Compound	Space group	Method	C_abs/V of a small sphere in water (400–700 nm) [μm²/μm³]	C_abs/V of a small sphere in water (700–1350 nm) [μm²/μm³]
NbCr4Sn	F-43m	r2SCAN	9.6	2.6